Computed values

## Ge3Si13 (Cm), In substituting for Si (site 6 of 13), 1 in 26
DFT-PBEsol results
remark: doubtful
total spin moment per cell: 0.015 μB
maximum site-projected spin moment: 0.002 μB